1. hydroxylated (101) surface of α-cristobalite SiO₂, 4.9 OH nm⁻², all single silanols, reaction O-SiH(NMe2)2* + O → O-SiH(NMe2)(NMeCH2)* + OH (hydrogen abstraction by a radical; following O-H* + SiH(NMe2)3 → O-SiH(NMe2)2* + HNMe2; the grafted Si is bonded to one O of the surface), 1.63 nm² cell: rev-vdW-DF2//r2SCAN+rVV10 (remark: not checked against measurements) energy of the separated products relative to the separated reactants -0.65 eV, E(separated products, best site found) − E(separated reactants) -0.72 eV
2. biaxially strained H-covered Si(001)-(2×1), ε = +1.5%, reaction SiCl2(g) + H* → SiHCl2* (insertion in a surface bond) at a surface Si atom, 2.44 nm² cell: transition-state theory on rev-vdW-DF2//r2SCAN+rVV10 (remark: not checked against measurements) log₁₀ of the first-order rate constant for reaction from the adsorbed state, in s⁻¹, at 800 °C 9.2, log₁₀ of the first-order rate constant for reaction from the adsorbed state, in s⁻¹, at 1000 °C 9.7